Computed values

[r2SCAN meta-GGA] TiIr (Pm-3m): permittivity at 633 nm (ε1) = 12, permittivity at 633 nm (ε2) = 16
[r2SCAN meta-GGA] YSc2SnB (P4/mmm): permittivity at 633 nm (ε1) = 8.7, permittivity at 633 nm (ε2) = 17
[r2SCAN meta-GGA] CaCuAu (C2/m): permittivity at 633 nm (ε1) = -4.7, permittivity at 633 nm (ε2) = 18
[r2SCAN meta-GGA] LaPdAg (P-62m): permittivity at 633 nm (ε1) = -3.5, permittivity at 633 nm (ε2) = 12
[r2SCAN meta-GGA] Mg3Pt3In (R-3m): permittivity at 633 nm (ε1) = -9.3, permittivity at 633 nm (ε2) = 14
[r2SCAN meta-GGA] NbV2W3 (C2/m): permittivity at 633 nm (ε1) = -1.5, permittivity at 633 nm (ε2) = 25
[r2SCAN+rVV10] BiGeTe3 (P2_1/m): permittivity at 633 nm (ε1) = 31, permittivity at 633 nm (ε2) = 19
[r2SCAN meta-GGA] Sc2GeAs (R-3m): permittivity at 633 nm (ε1) = 0.61, permittivity at 633 nm (ε2) = 11
[r2SCAN meta-GGA] Ag2GaS3 (Imm2): permittivity at 633 nm (ε1) = 2.7, permittivity at 633 nm (ε2) = 0.84
[r2SCAN meta-GGA] SrPtAuAl5 (Imm2): permittivity at 633 nm (ε1) = 3.5, permittivity at 633 nm (ε2) = 21
[r2SCAN meta-GGA] B2 NpAs: permittivity at 633 nm (ε1) = 7.4, permittivity at 633 nm (ε2) = 15
[r2SCAN meta-GGA] YRh2Ge2 (I4/mmm): permittivity at 633 nm (ε1) = -0.62, permittivity at 633 nm (ε2) = 16
[r2SCAN meta-GGA] La6AgSn (I4/mmm): permittivity at 633 nm (ε1) = -9.4, permittivity at 633 nm (ε2) = 22
[r2SCAN meta-GGA] Ca2Ni3ZnSi4 (P-4m2): permittivity at 633 nm (ε1) = -5.2, permittivity at 633 nm (ε2) = 10
[r2SCAN+rVV10] Y4Bi2PTe (P2/m): permittivity at 633 nm (ε1) = 8.1, permittivity at 633 nm (ε2) = 9.0
[r2SCAN meta-GGA] Y2RuGa (P4/mmm): permittivity at 633 nm (ε1) = -0.44, permittivity at 633 nm (ε2) = 19
[r2SCAN meta-GGA] Y2ScPdO (P4/mmm): permittivity at 633 nm (ε1) = 5.2, permittivity at 633 nm (ε2) = 15
[r2SCAN meta-GGA] Sr2Ni3PtSn4 (P-4m2): permittivity at 633 nm (ε1) = -5.6, permittivity at 633 nm (ε2) = 10
[r2SCAN meta-GGA] MgInSn3 (Ama2): permittivity at 633 nm (ε1) = -5.2, permittivity at 633 nm (ε2) = 37
[r2SCAN meta-GGA] La2ScPt7P3 (I-4m2): permittivity at 633 nm (ε1) = 5.6, permittivity at 633 nm (ε2) = 21
[r2SCAN meta-GGA] BaRh6Ge4 (P-6m2): permittivity at 633 nm (ε1) = -0.58, permittivity at 633 nm (ε2) = 24
[r2SCAN meta-GGA] L12 TaIr3 (Pm-3m): permittivity at 633 nm (ε1) = 27, permittivity at 633 nm (ε2) = 24
[r2SCAN meta-GGA] CaPd8Al4 (I4/mmm): permittivity at 633 nm (ε1) = -7.7, permittivity at 633 nm (ε2) = 14
[r2SCAN meta-GGA] La2Ir3CuAs4 (P-4m2): permittivity at 633 nm (ε1) = 1.6, permittivity at 633 nm (ε2) = 10
[r2SCAN meta-GGA] Hf3Cu2Ge3 (Cmcm): permittivity at 633 nm (ε1) = 4.5, permittivity at 633 nm (ε2) = 20
[r2SCAN meta-GGA] Ti3Rh4Cu (P4/mmm): permittivity at 633 nm (ε1) = 10, permittivity at 633 nm (ε2) = 24
[r2SCAN+rVV10] BaCu2Sb4 (Fddd): permittivity at 633 nm (ε1) = 10, permittivity at 633 nm (ε2) = 15
[r2SCAN meta-GGA] La3Zr7Ir4 (C2/m): permittivity at 633 nm (ε1) = -3.0, permittivity at 633 nm (ε2) = 21
[r2SCAN meta-GGA] CuTi2Se4 (Fd-3m): permittivity at 633 nm (ε1) = 8.4, permittivity at 633 nm (ε2) = 10
[r2SCAN meta-GGA] PtTi4S8 (C2/m): permittivity at 633 nm (ε1) = 3.6, permittivity at 633 nm (ε2) = 11
[r2SCAN+rVV10] Ca7Sb3N2 (I4/mmm): permittivity at 633 nm (ε1) = 6.2, permittivity at 633 nm (ε2) = 0.26
[r2SCAN meta-GGA] HfPdAl (P-62c): permittivity at 633 nm (ε1) = 4.9, permittivity at 633 nm (ε2) = 26